Computed values

Within rev-vdW-DF2, the reaction Rh(acac)(cod)* + H* → Rh(cod)* + Hacac* on Rh(111) precovered with 10.2 H per nm² (1.57 nm² cell, Hacac: acetylacetone (enol), acac: acetylacetonate, cod: 1,5-cyclooctadiene) (remark: the barrier may be too low, as DFT didn't follow the whole path; DFT didn't follow the whole path) is found to have a TS Rh···O distance (bond cleavage) of 2.18 angstrom, an O-H separation at the saddle point for the nascent bond of 1.27 angstrom, an abs(ν_imag) at the TS, rigid slab of 1080 cm⁻¹, a net Bader charge of the adsorbate at the transition state of 0.07 e and a zero-point energy correction to the forward activation energy of -0.09 eV.